DFT results

Compound, Symmetry, Functional, Unit-cell parameter a [angstrom], c-axis lattice parameter [angstrom], Crystallographic density Dx [g/cm3], Average nearest-neighbor distance [angstrom]
Pb₃S₂Se, "P3̄m1, trigonal", DFT-PBEsol, 4.220, 10.34, 7.966, 2.971